DFT results

Within r²SCAN, a substitutional Hf impurity at the Ca site (Hf_Ca) in Ca2Pd4Ge3Si (space group C222) (on 1 of 6 sublattice sites) is found to have a density of states within about 0.4 eV of the Fermi level of 0.434 states/eV per atom.
A neutral Zn-site vacancy (V_Zn) (site 2 of 3) in Au4Zn3In (space group P4/mmm) (relative to the pure elements, supercell of 32 atoms) was studied in r2SCAN+D3(BJ)-ATM+SOC, where its formation energy equals 0.5 eV.
Within r²SCAN, neutral antisite Pd on the Zn sublattice (Pd_Zn) (4-fold site) in Sr2Pd2Zn3 (space group C2/m) (supercell of 28 atoms) is found to have a density of states within about 0.4 eV of the Fermi level of 0.410 states/eV per atom.
Within r²SCAN, neutral antisite Ir on the In sublattice (Ir_In) in MgIr2In (space group P4/mmm) (supercell of 32 atoms) is found to have a mean outward shift of the defect site's first shell of neighbours of -0.062 Å and a largest shift of a host atom of 0.063 Å.
A neutral N-site vacancy (V_N) (next to 3 Hf and 3 Ti) in Ti5Hf2C2N5 (space group P-1) (relative to the pure elements, supercell of 28 atoms) was studied in r2SCAN+SOC (remark: doubtful: it includes the strain energy of another functional's geometry), where its formation energy equals 3.3 eV.
InAlGa2As2Sb2 (space group Cm) was studied in HSE, where its computed band gap equals 0.8 eV.
A substitutional Mo impurity at the In site (Mo_In) in InNbO4 (space group P2/c) (on 1 of 4 sublattice sites) was studied in r²SCAN, where its net spin moment of the cell equals 3 μB.
Within r2SCAN-L, PtSn2 (space group P21/c) is found to have a density of states within about 0.4 eV of the Fermi level of 0.429 states/eV per atom.
Ba3ZnNi2O6 (space group C2) was studied in r²SCAN, where its mean electron effective mass equals 0.85 m_e.
Hf4SnC2Se (space group P-6m2) was studied in GGA-PBEsol, where its density of states within about 0.2 eV of the Fermi level equals 0.324 states/eV per atom, its shear modulus (Hill average) equals 104.9 GPa, its Young's modulus (Hill average) equals 257.3 GPa, its elastic constant C11 equals 275.8 GPa, its elastic constant C12 equals 79.37 GPa and its elastic constant C13 equals 102.4 GPa.
Within MACE-MPA-0+D3(BJ) (machine-learned potential), CsLiSnCl6(11-20) surface (space group P312) (6.5 Å thick) is found to have a surface energy of 0.2 J/m2.
RuIrCo3 (space group Imm2) was studied in HSE (remark: doubtful: it includes the strain energy of another functional's geometry), where its formation energy equals 0.1 eV/atom.
Within r²SCAN, a neutral Cu-site vacancy (V_Cu) (site 1 of 3) in ScCu9In2 (space group C2/m) (relative to the pure elements, supercell of 36 atoms) is found to have a formation energy of 0.4 eV.
CsKZn2As2 (space group P-3m1) was studied in TASK, where its hole mass (harmonic mean over directions) equals 0.176 m_e.
Within r²SCAN, YZrAs(100) surface (space group P4/nmm) (4.1 Å thick) is found to have a mean distance to the nearest neighbour of 2.815 Å, a distance between the film's outermost nuclei of 2.138 Å and a shortest distance between two atoms of 2.810 Å.
RhSbO4(010) surface (space group P21/c) (9.2 Å thick) was studied in MS-PBEl, where its electron affinity equals 5.5 eV.
A (110) film of WIr3Co2 (about 8 Å thick (on the ordered crystal's own axes), with Ni for the outermost Co) was studied in r²SCAN, where its net magnetic moment equals 0.5 μB/atom.
Within vdW-DF2, a substitutional Na impurity at the Sr site (Na_Sr) in SrCa2Pt9 (space group R-3m) (on 1 of 4 sublattice sites) (remark: doubtful: it includes the strain energy of another functional's geometry) is found to have a substitution energy of 1.9 eV.
CaSbO4(100) surface (space group P-1) (15.4 Å thick) was studied in HSEsol, where its computed smallest direct gap equals 4.023 eV.
Within PET-OMat-S (machine-learned potential), a substitutional Si impurity at the In site (Si_In) in InGa3P3Sb (space group Pm) (on 1 of 4 sublattice sites) is found to have a substitution energy of 0.2 eV.
Within r2SCAN+D3(BJ), a neutral Ga-site vacancy (V_Ga) (next to 1 In and 3 S) in InGa3Se2S2 (space group P-3m1) (relative to the pure elements, supercell of 48 atoms) is found to have a formation energy of 2.7 eV.
Within r²SCAN, MnP-type VS(010) surface (4.7 Å thick) is found to have a work function of 4.4 eV.
Within PET-OMat-S (machine-learned potential), MgZrPdCu (space group F-43m) is found to have a shear modulus (Hill average) of 32.68 GPa, a Young's modulus (Hill average) of 89.12 GPa, an elastic constant C11 of 137.2 GPa, an elastic constant C12 of 94.49 GPa, an elastic constant C44 of 43.47 GPa and a Poisson's ratio (Hill average) of 0.363.
YLu2AlN (space group P4/mmm) was studied in MGGAC, where its reflectance at 589 nm equals 53.03 %, its refractive index at 589 nm equals 3.396, its extinction coefficient at 589 nm equals 3.098, its refractive index at 193 nm equals 1.341 and its extinction coefficient at 193 nm equals 1.599.